Simulation summary

Cu(111) + 6.1 F/nm² (adsorbed on the bare surface), reaction HF(g) → F(surface) + 1/2 H2(g), 0.66 nm² slab cell by rev-vdW-DF2//r2SCAN+rVV10 (remark: r2SCAN+rVV10 missed its lab check) → average reaction energy from zero to this coverage -0.09 eV
process HF + GeH(SiH₃)₃ → GeHF(SiH₃)₂ + SiH₄ in the aqueous phase, undissociated species, c = 1 mol/L, pure H2O as implicit solvent only by PBE0-D3(BJ)/SMD//B3LYP-D4 (remark: checked against only a few measurements; the continuum hydrates HF too weakly) → reaction Gibbs energy ΔrG at 25 °C -7.2 kJ/mol
gaseous MoCl4(NH2), name: amidotetrachloromolybdenum by PBE0-D3(BJ)//ωB97X-D3(BJ) (remark: not checked against measurements) → vertical ionisation energy (VIE) 9.09 eV, first adiabatic ionization energy 8.94 eV, vertical first electron affinity 3.35 eV, EA_adiab 3.64 eV, vertical detachment energy of the anion 3.84 eV
gas-phase dissociative ionization e⁻ + GeMe3(NSi2H6) → GeMe3⁺ + NSi2H6 + 2 e⁻ by PBE0-D3(BJ)//ωB97X-D3(BJ) (remark: not checked against measurements) → thermochemical threshold at 0 K 10.31 eV
SiO₂(101) (α-cristobalite, single SiOH: 4.9 nm⁻²), C atom (in C8H12HfNO2; bonded to H and 2 O) of the adsorbed product of the step O-Hf(C5H5)(NMe2)2* + HCOOH → O-Hf(C5H5)(NMe2)(O2CH)* + HNMe2 (earlier: HfCp(NMe2)3 binds at O-H and loses NMe2 as HNMe2), 0.61 nm⁻² coverage by PBEsol ΔSCF on r2SCAN+rVV10 geometries (remark: its lab check passed, but had no case like this; the product may have lower forms; less sure, as electrons probably drifted into a level that the hole pulls down) → binding energy Eb of the carbon 1s level with respect to the vacuum level of the surface without adsorbates (calibrated to one measured line) 294.05 eV
amorphous oxide of Ga and Zn in the atomic ratio 2:1, Ga atom (neighbours O at 1.84, 1.85 and 1.97 Å; nearest metal Zn at 2.80 Å; 2.26 Å from the defect) with the most spin in its sphere at an O vacancy (charge +1; the missing O was bonded to 2 Ga and 2 Zn; nearest metals Ga at 2.2 Å, Ga at 2.3 Å, Zn at 2.4 Å, Zn at 2.6 Å and Ga at 3.5 Å) by r2SCAN (remark: a learned potential made the glass; this form is never the stable one in HSE06) → spin-up minus spin-down s-electron count in the atomic PAW sphere 0.111 electrons, α minus β p-electron population in the atom's PAW sphere 0.106 electrons, l = 2 spin population in the atom's PAW augmentation sphere 0.010 electrons
layered hexagonal (held flat) GaN with Zn on 4.17% of the cation sites and Nb on 2.08% of the cation sites, stress-free, one quasi-random Ga45Zn2NbN48 cell by PBEsol (remark: the same calculation in HSE06 missed its lab check) → calculated VBM–CBM gap (counting any defect levels) 1.4 eV
amorphous organosilicate dielectric (SiCOH) averaging 0.33 methyl groups per silicon atom (simulated as Si₃₀C₁₀O₅₅H₃₀), reaction Si-CH3 + NH3 → Si-NH2 + CH4 of one molecule with one Si-CH3 bond, at a typical Si–C linkage of 1.83 Å, target Si bonded to 3 O and 1 C, leaving C to 3 H and 1 Si, with Si–C–X angles of 109°, 111° and 112° by rev-vdW-DF2 on r2SCAN+rVV10 geometries (remark: the same calculation in r2SCAN+rVV10 missed its lab check on reaction energies; the glass is a bond-switching model) → reaction energy (relative to the gas-phase molecule and pristine glass, by-product in the gas phase, negative if exothermic) -0.62 eV